{"compound": "amorphous InGaZnO4 of low density (5.24 g/cm³)", "system": "O atom (neighbours Ga at 1.80 Å (which has 4 O), Zn at 1.92 Å (4 O), In at 2.16 Å (5 O); 3.18 Å from the defect) at an O vacancy holding one H (charge +1; as H on metal; the missing O was bonded to 2 In, 1 Ga and 1 Zn; nearest metals Ga at 1.8 Å, Zn at 2.0 Å, In at 2.5 Å, In at 3.1 Å and In at 3.7 Å)", "method": "HSE06 ΔSCF on r2SCAN geometries", "remark": "not checked against measurements; a learned potential made the glass; without the cell's charged background, about 0.2 eV higher per unit of positive charge", "O 1s binding energy relative to the average for oxygen in the defect-free film [eV]": -0.92}